Simulation summary

According to hybrid DFT (HSE06), PdTaS2 (R-3m, #166) (at the lattice parameters of VPdS2) has a density of states within about 0.2 eV of the Fermi energy of 0.211 states/eV per atom and an average Fermi velocity of 6.772 10⁵ m/s. At the mBEEF level, InZr3 (P6_3/mmc, #194) shows a density of states within about 0.2 eV of the Fermi energy of 0.929 states/eV per atom. At the hybrid DFT (HSE06) level, Hg3BeTeS3 (R3m, #160) shows an a-axis lattice constant of 8.143 Å, a c of 10.32 Å, a D_calc of 7.017 g/cc, a mean NN distance of 2.310 Å, a shortest Hg–X distance (X in the first shell) of 2.489 Å and a maximum distance from Hg to its first-shell neighbors of 2.736 Å. According to r²SCAN+SOC, Mo2Ru4CuAl (R-3m) has a density of states within about 0.2 eV of the Fermi energy of 0.228 states/eV per atom.